Simulation summary

Q: What does GGA-PBE give for SrRh2P2 [I4/mmm] (on the lattice of BaRh2P2)?
A: The density of states within about 0.2 eV of the Fermi level is 0.644 states/eV per atom, the Drude plasma energy (mean over directions) is 4.155 eV, the Drude plasma energy (in the basal plane) is 4.221 eV, the Drude plasma energy (along c) is 4.021 eV, the resistivity times mean free path, ρλ (mean over directions) is 14.22 10⁻¹⁶ Ω m² and the resistivity times mean free path, ρλ (in the basal plane) is 13.34 10⁻¹⁶ Ω m².

Task: estimate the MS2 result for CuPt-ordered Ga2AsSb [R3m].
Answer: density of states within about 0.2 eV of the Fermi level 0.016 states/eV per atom

Task: estimate the GGA-PBEsol result for trigonal Ti2CN [P-3m1] (ε_[0001] = +0.75%, uniaxial).
Answer: density of states within about 0.2 eV of the Fermi level 0.423 states/eV per atom and mean Fermi velocity 3.721 10⁵ m/s

Q: What does DFT-LDA give for trigonal VMoSeTe3 [P3m1] (fixed WMoSeTe3 cell) (remark: doubtful)?
A: The density of states within about 0.2 eV of the Fermi level is 0.444 states/eV per atom and the spin polarisation near the Fermi level is -4.55 %.